When a ZrBi contact to AlN (000-1) is calculated with r2SCAN with HSE06 band edges (remark: this method failed its lab check), the n-type Schottky barrier is 1.83 eV and the p-type Schottky barrier is 3.78 eV. When Ni4B3 on Ge(001) is calculated with r2SCAN, the specific interface energy γi is 1.25 J m⁻². When the 2D heterostructure GaSe/Bi2Te2S is calculated with r2SCAN+rVV10, the binding energy per unit area is 12.87 meV Å⁻², the vdW gap width is 3.656 Å and the interface dipole is -0.042 eV. When the InGaSb2 (112) [zincblende (110)]/CdZnTe2 (112) [zincblende (110)] heterojunction, coincidence cell 2 is calculated with HSE06 (remark: not checked against measurements), the valence band step from CdZnTe2 to InGaSb2 is 0.79 eV and the conduction band step from CdZnTe2 to InGaSb2 is -0.63 eV. When the cubic GaN (100)/Cu2CdGeTe4 (001) heterojunction is calculated with r2SCAN+rVV10 with HSE06 band edges, the valence band step from Cu2CdGeTe4 to GaN is -2.43 eV and the conduction band step from Cu2CdGeTe4 to GaN is 0.05 eV. We ran r2SCAN with HSE06 band edges on an In contact to Cd2SeTe (001) (remark: this method failed a lab check: a barrier's change between two contacts on one III–V crystal; this method failed a lab check: a barrier's change between two nitrides or other such compounds on Si or Ge) and found that its n-type Schottky barrier is -0.12 eV and its p-type Schottky barrier is 1.22 eV. When NbPd3 on InP(001) is calculated with r2SCAN, the specific interface energy γi is 0.34 J m⁻². We ran HSE06 on Ge(001)/NiGe(212) heterointerface with As atoms occupying Ge sites (1.55×10¹⁴ cm⁻²) (remark: the contact is strongly strained; the reference site may not be converged; an idealized interface; the same calculation in r2SCAN failed its lab check) and found that its E(impurity at interface) − E(impurity in bulk Ge) is -0.93 eV, its energy of segregation to the interface from within NiGe is -0.27 eV and its partitioning energy (bulk NiGe minus bulk Ge) is -0.66 eV. When the interface between CaIr and Al2O3 is calculated with r2SCAN (remark: a learned potential made the glass; this method failed a lab check: effective work function on HfO₂), the EWF is 3.342 eV. We ran r2SCAN on the interface between largely disordered LaRu and HfO2, interfacial oxygen 4.5 nm⁻² (remark: a learned potential made the glass; this method failed its lab check) and found that its EWF is 3.424 eV. We ran r2SCAN+rVV10 on the Pd2Ge (10-10)/SrS (100) interface (remark: this method failed a lab check: work of separation) and found that its work of separation (WoS) is 0.91 J m⁻². We ran r2SCAN+rVV10 on the Co2MnAl (110)/AlP (110) interface (remark: this method failed a lab check: work of separation) and found that its work of separation (WoS) is 2.66 J m⁻². When CoAl (110)/LaB6 (111) is calculated with r2SCAN+rVV10, the interfacial cleavage energy is 2.25 J m⁻², the min(W_sep, 2γ_metal) is 2.25 J m⁻², the contact angle θ is 99 ° and the interfacial spacing d is 1.73 Å. We ran r2SCAN+rVV10 with HSE06 band edges on ScPt (110)/Mg2NF (101) (remark: this method failed a lab check: a barrier's change between two metals on one substrate) and found that its n-type Schottky barrier is 1.66 eV and its p-type Schottky barrier is 2.01 eV. We ran r2SCAN+rVV10 on P-3m1 Sc2C(0001) on P6/mmm YCu5(0001) and found that its work of separation (WoS) is 3.06 J m⁻², its shortest distance across the interface is 2.57 Å and its Φ(Sc2C) − Φ(YCu5) is -0.31 eV. We ran r2SCAN+rVV10 on the PtSi (100)/TbAsO4 (100) interface (remark: this method failed a lab check: work of separation) and found that its work of separation (WoS) is 0.93 J m⁻².